Computed values

- ordered WS0.5Se1.5 (space group P-6m2, hexagonal), P-6m2 chemical order, 20% hetero-pairs: DFT-LDA (remark: doubtful: it includes the strain energy of another functional's geometry) energy relative to the P-3m1 ordering with 20% unlike pairs 0.126 meV atom⁻¹